According to r²SCAN+rVV10, La7ReCl12 in R-3 has an effective mass of electrons of 2.10 m0.